Computed values

With DD-PBE0 on HSE06 geometries, we obtain for an oxygen divacancy (V_{O}–V_{O}) in monoclinic zirconium(IV) oxide in P21/c, No. 14 (charge -1, spin 1/2, on the O site with 4 Zr at a mean 2.21 Å and the O site with 4 Zr at a mean 2.21 Å, about Ci symmetry, nucleus: Zr with 7 O at 2.03 to 2.29 Å, 3.93 Å from the atom with the most spin, mean of 2 alike) (remark: hardly checked against measurements for such a metal; much of the isotropic part may be the PAW potential's error; the isotropic part is numerically unsure by about 3 MHz; the orbital term is left out, and may be large; the isotropic part lacks core polarization) a ⁹¹Zr Fermi contact term A_iso of -2.56 MHz.